According to B1WC, AlZnBO4 in I-4, tetragonal has a calculated bandgap of 5.78 eV. At the MACE-MPA-0 (machine-learned potential) level, ordered K0.5Li0.5AlSi in P4mm, tetragonal shows a wavenumber of the lowest-lying optical phonon at the Brillouin zone centre (negative if imaginary) of 84.39 cm⁻¹. According to DFT (PBEsol), SnCdCs2Cl6 in Fm-3m, cubic has a static k value of 18.2. At the DFT (PBEsol) level, Sr2AsI in R-3m, rhombohedral (+1.5% [1-100] uniaxial strain) (remark: without LO-TO splitting) shows a highest-frequency Γ mode without LO–TO splitting of 152 cm⁻¹. At the AM05 level, Sr2SbBr in P4/mmm, tetragonal shows a G_VRH of 19.61 GPa, a Young's modulus (Voigt–Reuss–Hill average) of 48.51 GPa, a C11 of 52.22 GPa, a C12 of 25.83 GPa and a C13 of 5.56 GPa. At the hybrid DFT (HSE06) level, SnK2Se3 in P-1, triclinic (-1% (001) biaxial strain) shows a calculated smallest valence-to-conduction band gap at the same k-point of 2.649 eV. At the DFT (r2SCAN) level, SrPtF in R-3m (remark: doubtful: the gap is so narrow that the bands may be crossed or inverted) shows a calculated bandgap of 0.08 eV. At the hybrid DFT (HSE06) level, Zn2AuZr in P4/mmm, tetragonal shows an average DOS within approximately ±0.2 eV of the Fermi level of 0.575 states/eV per atom and a mean Fermi velocity ⟨vF⟩ of 5.847 10⁵ m/s. At the DFT (r2SCAN) level, NiAs-type SnCu in P63/mmc (+2% biaxial strain in the (0001) plane) shows a calculated bandgap of 0.00 eV. According to r2SCAN+D3(BJ)-ATM, Hg3In3As2PSe3 in Cm (+4.5% biaxial strain in the (010) plane) has an average volume per atom of 29.7 Å³/atom. According to PBEsol+DMFT, Heusler InPd2Sc in Fm-3m, cubic has a largest long-lived d-shell local moment in the paramagnetic state of 0.013 Bohr magnetons, a maximum instantaneous local moment of a d shell of 0.712 Bohr magnetons and a quasiparticle mass renormalisation of 1.011. According to PBEsol+DMFT, VAu in P4/nmm (at 8 GPa) has a largest long-lived d-shell local moment in the paramagnetic state of 0.662 Bohr magnetons, a maximum instantaneous local moment of a d shell of 2.020 Bohr magnetons and a quasiparticle mass renormalisation of 1.657.